DFT results

r2SCAN gives MnCuZnGa [F-43m, No. 216] a CIE L* of 76, a redness (a*) of -3, a b* of 4 and a metric chroma C*$_{ab}$ of 5. r2SCAN gives Ba$_{4}$CuAg$_{3}$ [Pmm2, No. 25] a CIE L* of 77, a redness (a*) of 0.00, a b* of 10 and a metric chroma C*$_{ab}$ of 10. r2SCAN predicts that Ca$_{2}$LaAg$_{2}$ [P4/mbm, No. 127] has a CIE L* of 81, a redness (a*) of 0.00, a b* of 0.00 and a metric chroma C*$_{ab}$ of 1. r2SCAN gives MgIn$_{6}$Sn [P4/mmm, No. 123] a CIE L* of 96, a redness (a*) of 0.00, a b* of 0.00 and a metric chroma C*$_{ab}$ of 0.00. r2SCAN gives Ca$_{2}$C$_{2}$H [C2/c, No. 15] a CIE L* of 44, a redness (a*) of -8, a b* of 7 and a metric chroma C*$_{ab}$ of 10. r2SCAN predicts that Dy$_{5}$Ge$_{3}$B [P6$_{3}$/mcm, No. 193] has a CIE L* of 73, a redness (a*) of -1, a b* of 2 and a metric chroma C*$_{ab}$ of 2. r2SCAN predicts that YHfAg$_{6}$ [Pmm2, No. 25] has a CIE L* of 78, a redness (a*) of 0.00, a b* of 9 and a metric chroma C*$_{ab}$ of 9. r2SCAN gives SrAg2Zn [Cmcm] a CIE L* of 90, a redness (a*) of -1, a b* of 2 and a metric chroma C*$_{ab}$ of 2. r2SCAN gives Pd$_{2}$Ge [Pnma, No. 62] a CIE L* of 80, a redness (a*) of -3, a b* of 5 and a metric chroma C*$_{ab}$ of 6. r2SCAN predicts that NiSnSe$_{4}$ [Imma, No. 74] has a CIE L* of 63, a redness (a*) of 6, a b* of 1 and a metric chroma C*$_{ab}$ of 6. r2SCAN gives Ti$_{2}$Ni$_{4}$Cu$_{3}$ [P-3m1, No. 164] a CIE L* of 81, a redness (a*) of -2, a b* of 3 and a metric chroma C*$_{ab}$ of 4. r2SCAN gives TaCrGaC [P-3m1, No. 164] a CIE L* of 77, a redness (a*) of -1, a b* of 1 and a metric chroma C*$_{ab}$ of 2. r2SCAN gives Li$_{2}$ZnGe [P6$_{3}$/mmc, No. 194] a CIE L* of 72, a redness (a*) of -3, a b* of -6 and a metric chroma C*$_{ab}$ of 7. r²SCAN+rVV10 predicts that Sr$_{6}$P$_{3}$O$_{2}$ [I4/mmm, No. 139] has a CIE L* of 46, a redness (a*) of -2, a b* of -9 and a metric chroma C*$_{ab}$ of 10. r2SCAN predicts that diruthenium phosphide (Ru$_{2}$P) [Pnma, No. 62] has a CIE L* of 81, a redness (a*) of 0.00, a b* of 3 and a metric chroma C*$_{ab}$ of 3. r2SCAN gives La$_{3}$Zn$_{2}$Al$_{3}$ [Cmcm, No. 63] a CIE L* of 81, a redness (a*) of -1, a b* of 0.00 and a metric chroma C*$_{ab}$ of 1. r2SCAN gives Ca2YCu4Ge4 [Immm] a CIE L* of 70, a redness (a*) of 3, a b* of 1 and a metric chroma C*$_{ab}$ of 3. r2SCAN predicts that Bi$_{3}$O$_{5}$ [C2/m, No. 12] has a CIE L* of 49, a redness (a*) of 0.00, a b* of -6 and a metric chroma C*$_{ab}$ of 6. r2SCAN gives MoIr$_{2}$ [Cmcm, No. 63] a CIE L* of 83, a redness (a*) of -1, a b* of -1 and a metric chroma C*$_{ab}$ of 1. r2SCAN gives Sr$_{2}$MgAu$_{3}$Ga$_{4}$ [P-4m2, No. 115] a CIE L* of 84, a redness (a*) of -3, a b* of 11 and a metric chroma C*$_{ab}$ of 11. r2SCAN predicts that Ca3Ni2P3 [Cmcm] has a CIE L* of 61, a redness (a*) of 2, a b* of 2 and a metric chroma C*$_{ab}$ of 3. r2SCAN gives Y$_{6}$CP$_{2}$Se$_{3}$ [C2/m, No. 12] a CIE L* of 57, a redness (a*) of -5, a b* of -5 and a metric chroma C*$_{ab}$ of 7. r2SCAN gives SrY$_{4}$Ag$_{5}$ [P4/mmm, No. 123] a CIE L* of 69, a redness (a*) of 12, a b* of 4 and a metric chroma C*$_{ab}$ of 13. r²SCAN+rVV10 predicts that Zr$_{2}$SiAsTe$_{2}$ [P-4m2, No. 115] has a CIE L* of 71, a redness (a*) of 0.00, a b* of -3 and a metric chroma C*$_{ab}$ of 3. r²SCAN+rVV10 predicts that Ba5LaS6 [C2/m] has a CIE L* of 39, a redness (a*) of -2, a b* of -10 and a metric chroma C*$_{ab}$ of 10. r2SCAN predicts that La$_{2}$Pd$_{3}$AgGa$_{4}$ [P-4m2, No. 115] has a CIE L* of 82, a redness (a*) of 1, a b* of 10 and a metric chroma C*$_{ab}$ of 10. r²SCAN+rVV10 gives Mg$_{2}$InBi [P2$_{1}$/m, No. 11] a CIE L* of 84, a redness (a*) of 0.00, a b* of -3 and a metric chroma C*$_{ab}$ of 3. r2SCAN predicts that La$_{2}$AlSn$_{2}$ [C2/m, No. 12] has a CIE L* of 75, a redness (a*) of 3, a b* of 0.00 and a metric chroma C*$_{ab}$ of 3. r²SCAN+rVV10 gives Ni$_{2}$AsSe$_{3}$ [P-3m1, No. 164] a CIE L* of 83, a redness (a*) of 0.00, a b* of 1 and a metric chroma C*$_{ab}$ of 1. r2SCAN predicts that Hf5SnGe2 [I4/mcm] has a CIE L* of 73, a redness (a*) of 0.00, a b* of 2 and a metric chroma C*$_{ab}$ of 2. r2SCAN predicts that HfMoC$_{2}$ [R3m, No. 160] has a CIE L* of 79, a redness (a*) of -2, a b* of 7 and a metric chroma C*$_{ab}$ of 8. r2SCAN predicts that Ta$_{3}$NbC$_{2}$As$_{2}$ [P3m1, No. 156] has a CIE L* of 78, a redness (a*) of 0.00, a b* of 7 and a metric chroma C*$_{ab}$ of 7.